Simulation summary

compound & space group & system & functional & remark & result & experiment \\
\hline
Sc3CuZn3Si2 & P-62m & (10-10) surface, 16.6 Å film & HSE06 & - & DOS within ~0.2 eV of EF 0.315 states/eV per atom & - \\
La2OS2 & Cmc21 & - & HSE06 & - & formation energy from the elements -2.87 eV/atom & - \\
InK2O4Tl & P2/m & neutral V_O defect (next to 2 In and 1 Tl), 32-atom supercell & HSE06 & - & theoretical largest energy gap near the Fermi level 2.118 eV; theoretical E_gap (HOMO-LUMO) 2.118 eV & - \\
L21 Co2FeGe & - & Ag_Fe defect, 1 out of 8 & PET-OMat-S (machine-learned potential) & - & substitution energy E_sub 1.21 eV & - \\
zinc diarsenide & P2_1/c & - & HSE12 & - & theoretical largest energy gap near the Fermi level 1.135 eV; theoretical E_gap (HOMO-LUMO) 1.135 eV & band gap 0.92 eV \\
Ge3SSeTe & Cm & (010) facet, film thickness 4.0 Å & PBEsol & - & EA 3.97 eV & - \\
Ba3In2O5Se & P4/mmm & Bi_Se defect, 1 out of 4 & r2SCAN & doubtful & total magnetization of the cell 1 μB; largest single-site spin moment (m_max) 0.591 μB & - \\
In5NP3As & R3m & (11-20) surface, 6.1 Å film & r2SCAN & - & theoretical minimum direct band gap 0.981 eV & - \\
Ge3Mg3Pd2Ru & P-62m & - & HSE06 & - & DOS within ~0.4 eV of EF 0.348 states/eV per atom & - \\
Ag12AlMg3 & P4/mmm & neutral V_Ag defect (site 4 of 5), 32-atom host supercell, chemical potentials taken from the elemental phases & SevenNet-l3i5 (machine-learned potential) & - & formation energy E_f 0.77 eV & - \\
TiSe3 & P21/m & - & HSE06+D3 & - & theoretical energy band gap 0.53 eV & - \\
cesium hexabromotungstate(IV) & Fm-3m & - & r²SCAN+rVV10 & doubtful: it includes the strain energy of another functional's geometry & formation energy from the elements -1.43 eV/atom & formation enthalpy -1132 kJ/mol (single crystal, 298 K) \\
La4Te7 & Cmm2 & Se_Te defect (5-fold site), 1 out of 21 & rev-vdW-DF2 & - & DOS within ~0.4 eV of EF 0.149 states/eV per atom & - \\
Pb2SnS3 & - & (100) film, about 8 Å thick ({110} on the underlying cubic axes) & HISS+SOC & - & E_vac − E_VBM 5.09 eV & - \\
Ru2NiCu & P4/mmm & (110) surface, 3.6 Å film & vdW-DF3-opt2 & - & work function Φ 5.06 eV & - \\
PdTe8TiZr2 & - & neutral Ti_Zr defect (site 1 of 2) in a sheet, 36-atom supercell & LDA & doubtful & work function Φ 5.03 eV & - \\
ordered Hf2Sn0.5Ge0.5 & P4/mcc & (101) facet, film thickness 6.3 Å & LDA & - & work function Φ 3.55 eV & - \\
MgGaNO & Pca21 & (100) surface, 11.2 Å film & HSE06 & - & E_vac − E_VBM 5.67 eV & - \\
ScSnZn & Pnma & (010) facet, film thickness 8.6 Å & HSE06 & - & DOS within ~0.2 eV of EF 0.440 states/eV per atom & - \\
Au4CeZn2 & I4/mmm & Ni_Au defect, 1 out of 16 & MACE-MPA-0 (machine-learned potential) & - & substitution energy E_sub 0.36 eV & - \\
B2 uranium monoarsenide & - & (110) facet, film thickness 7.3 Å & HSEsol & - & work function Φ 3.95 eV & - \\
AsRhTe & - & (001) film, approximately 12 Å thick & HISS & - & theoretical energy band gap 0.76 eV & - \\
Cu4O3 & I4_1/amd & Mo_Cu defect (2-fold site), 1 out of 16 & SOGGA & - & DOS within ~0.4 eV of EF 0.483 states/eV per atom; largest single-site spin moment (m_max) 2.208 μB & - \\
niobium(II) sulfide & P3m1 & Ni_Nb defect, 1 out of 18 & r2SCAN & - & lattice parameter along the a axis 3.304 Å; lattice parameter c 3.303 Å; average of the 6 shortest interatomic distances from the doping site 2.428 Å; volumetric strain based on volume per atom 0.006 % & - \\